{"formula": "C18H14Cl2N2Pd", "sg": "C2/c, #15", "xc": "r2SCAN+rVV10", "nearest neighbours (H–C) [Å]": 1.08, "nearest neighbours (N–C) [Å]": 1.32, "nearest neighbours (C–C) [Å]": 1.37, "nearest neighbours (N–Pd) [Å]": 2.02, "nearest neighbours (Pd–Cl) [Å]": 2.31}
{"formula": "Co1 Cr3 O16 P4", "sg": "Pm, #6", "xc": "r2SCAN+U", "energy above hull [meV/atom]": 34, "density [g/cm³]": 3.81}
{"formula": "H3 N1 O6 Sr2", "sg": "P-62m, #189", "xc": "r2SCAN shifted to the HSE06 gap", "onset of direct absorption at 1 per μm [eV]": 5.28, "theoretical onset above band gap [eV]": 0.54, "onset of direct absorption at 10 per μm [eV]": 5.33, "direct absorption at 589 nm [per μm]": 0.00, "efficiency of an ideal solar cell 0.5 μm thick by direct absorption [%]": 0.0}
{"formula": "At2 Cl3 Tl5", "sg": "C2/m, #12", "xc": "r2SCAN+rVV10", "band centre from the valence band top (filled shells, Cl 3p) [eV]": -2.59}